At the DFT-r2SCAN level, Th2SnO2 (#139) (remark: the crystal is unstable) shows an energy liberated by reaction with solid Al of 0.40 eV per Al atom. At the DFT-r2SCAN level, FeB-type TiSi shows an energy liberated by reaction with solid Al of 0.09 eV per Al atom and a first-step aluminum uptake by weight of starting material of 56.8 %. According to DFT-r2SCAN, DyNi2Si (R-3m) (remark: the crystal is unstable) has an energy liberated by reaction with solid Al of 1.18 eV per Al atom. At the DFT-r2SCAN level, Ta3B2C (Cmmm) (remark: the crystal is unstable) shows an energy liberated by reaction with solid Al of 0.28 eV per Al atom. According to DFT-r2SCAN, Zr2Ti2Cu2O (I4/mmm) (species: Al, start: crystal) (remark: the crystal is unstable) has an energy liberated by reaction with solid Al of 1.47 eV per Al atom. At the DFT-r2SCAN level, ZrAl2Si (I-4m2) (remark: the crystal is unstable) shows an energy liberated by reaction with solid Al of 0.25 eV per Al atom. At the DFT-r2SCAN level, Nb2PS (#44) (remark: the crystal is unstable) shows an energy liberated by reaction with solid Al of 1.10 eV per Al atom. At the DFT-r2SCAN level, DyZrP2 (#166) shows an energy liberated by reaction with solid Al of 0.13 eV per Al atom and a first-step aluminum uptake by weight of starting material of 27.4 %.